Computed values

[r²SCAN] LaHf (Pm-3m): volume per atom = 28.0 Å³ per atom
[sX-LDA] Ga4PAsSb2 (Amm2), at 1.5 GPa: calculated lowest direct bandgap = 0.426 eV, median energy of optical transitions = 3.915 eV
[r2SCAN+rVV10] C18H14O2Se2 (No. 2) (remark: doubtful): directionally averaged hole effective mass (harmonic mean) = 1.447 m_e
[CHGNet 0.3.0 (machine-learned potential)] TiVO4 (C2/m): Voigt–Reuss–Hill shear modulus = 37.34 GPa, Young's modulus (Voigt–Reuss–Hill average) = 102.6 GPa, ν (Hill average) = 0.373, longitudinal sound velocity v_l (polycrystalline) = 7.062 km s⁻¹, v_t (polycrystal) = 3.174 km s⁻¹, Θ_D (elastic) = 463.6 K